We ran SOGGA on Tl2ZrF6 [P-3m1] (at 7.5 GPa) and found that its lowest optical phonon at the zone centre (negative if imaginary) is 59.63 cm⁻¹, its mean electronic relative permittivity is 3.510, its long-wavelength refractive index (mean over directions) is 1.873 and its birefringence (extraordinary less ordinary index) is -0.055.

When W3MoS4Te4 [P3m1] is calculated with r²SCAN+D3(BJ), the lowest optical phonon at the zone centre (negative if imaginary) is 15.53 cm⁻¹.

When AlGa4As5 [R3m] is calculated with r2SCAN, the lowest optical phonon at the zone centre (negative if imaginary) is 46.36 cm⁻¹.

We ran PET-MAD-S 1.6+D3(BJ) (machine-learned potential) on Ga₃Al₄N₇ [R3m] and found that its lowest optical phonon at the zone centre (negative if imaginary) is 78.89 cm⁻¹, its mean lattice thermal conductivity at 300 K is 120.7 W/(m K), its lattice thermal conductivity across the c axis at 300 K is 146.7 W/(m K), its lattice thermal conductivity along the c axis at 300 K is 68.76 W/(m K) and its mean lattice thermal conductivity at 300 K with a single isotope of each element is 129.9 W/(m K).